First-principles data

PBEsol run on cubic barium hexaboride (space group Pm3̄m) finished: ΔE_f = -0.44 eV/atom [measured: formation enthalpy -79.6 kcal/mol (298 K)]
r2SCAN+rVV10 run on Ti3In (space group I4/mmm) (remark: doubtful: it includes the strain energy of another functional's geometry) finished: ΔE_f = -0.20 eV/atom
SevenNet-l3i5+D3(BJ) (machine-learned potential) run on tetragonal Co₂GaNb₂Sb (space group I4̄2d) finished: ΔE_f = -0.30 eV/atom
optPBE-vdW run on GaB3N3P (space group P3m1) (remark: doubtful: it includes the strain energy of another functional's geometry) finished: ΔE_f = -0.38 eV/atom
MACE-MPA-0 (machine-learned potential) run on tetragonal Cs₂FeH₄ (space group I4/mmm) finished: ΔE_f = -0.03 eV/atom
r2SCAN run on RhCo4Ga5 (space group P4/mmm) (remark: doubtful) finished: ΔE_f = -0.29 eV/atom
HSE06 run on monoclinic AlAsGaSb (space group Cm) (remark: doubtful: it includes the strain energy of another functional's geometry) finished: ΔE_f = 0.00 eV/atom
r2SCAN run on tetragonal MoRh₃Zn₂ (space group P4/mmm) finished: ΔE_f = -0.36 eV/atom
PBEsol run on hexagonal CN₃Ta₄ (space group P6̄m2) finished: ΔE_f = -1.09 eV/atom
HSE06 run on rhombohedral AlCaCu₂ (space group R3̄m) (remark: doubtful: it includes the strain energy of another functional's geometry) finished: ΔE_f = -0.25 eV/atom
PBEsol run on orthorhombic Ag₆CrMoS₈ (space group Amm2) finished: ΔE_f = -0.22 eV/atom
HSE06 run on tetragonal AgAuMgY (space group I4/mmm) finished: ΔE_f = -0.51 eV/atom
HSE06 run on orthorhombic Ba₃Cl₂Si (space group Immm) (remark: doubtful: it includes the strain energy of another functional's geometry) finished: ΔE_f = -1.56 eV/atom
PBEsol run on monoclinic Ag₂CeK₂S₄ (space group C2/m) finished: ΔE_f = -1.14 eV/atom
r2SCAN+rVV10 run on SrAl (space group R-3m) finished: ΔE_f = -0.23 eV/atom
LDA run on monoclinic Bi₂Mg (space group C2/m) finished: ΔE_f = -0.06 eV/atom
r2SCAN run on monoclinic C₃Cr₂Ta₂ (space group C2/m) finished: ΔE_f = -0.39 eV/atom
LDA run on monoclinic IrNiSe₄ (space group C2/m), two-dimensional (2D) nanosheet, 1-layer slab (remark: doubtful: it includes the strain energy of another functional's geometry) finished: ΔE_f = -0.04 eV/atom
optPBE-vdW run on rhombohedral TaTe₈Zr₃ (space group R3̄m), two-dimensional (2D) nanosheet, 1-layer slab (remark: doubtful: it includes the strain energy of another functional's geometry) finished: ΔE_f = -0.65 eV/atom
MACE-MPA-0 (machine-learned potential) run on trigonal Co₃RhRu₂ (space group P3m1) finished: ΔE_f = 0.09 eV/atom
PBEsol run on α-AlLiO₆Si₂ finished: ΔE_f = -2.86 eV/atom [measured: formation enthalpy -3053.5 kJ/mol (α-spodumene, 298.15 K)]
LDA run on tetragonal Ga₅La₄Y (space group P4/mmm) (remark: doubtful: it includes the strain energy of another functional's geometry) finished: ΔE_f = -0.56 eV/atom
PBEsol run on tetragonal ordered ZnSe₀.₅Te₀.₅ (space group I4̄2d) finished: ΔE_f = -0.52 eV/atom
PBEsol run on RuPdAs (space group F-43m) finished: ΔE_f = -0.20 eV/atom
r2SCAN run on tetragonal Co₃Fe₄Pd (space group I4₁/amd) finished: ΔE_f = -0.13 eV/atom
revTPSS run on monoclinic Mo₂SSe₂Te (space group Pm) (remark: doubtful: it includes the strain energy of another functional's geometry) finished: ΔE_f = -0.57 eV/atom
optB88-vdW run on Mg3Pd2Au4Zn3 (space group Imm2) (remark: doubtful: it includes the strain energy of another functional's geometry) finished: ΔE_f = -0.46 eV/atom
PBEsol run on tetragonal As₃Ba₈H₄Sb (space group I4mm) finished: ΔE_f = -0.91 eV/atom
PBEsol run on monoclinic MnNi₅Pt₆ (space group P2/m) finished: ΔE_f = -0.14 eV/atom
PBEsol run on tetragonal AgCsO (space group I4/mmm) finished: ΔE_f = -0.79 eV/atom
SG4 run on monoclinic Mg₄PbPd₆Sn (space group C2/m) finished: ΔE_f = -0.62 eV/atom
RPA@r2SCAN run on cubic GaInNNi₆ (space group F4̄3m) finished: ΔE_f = -0.14 eV/atom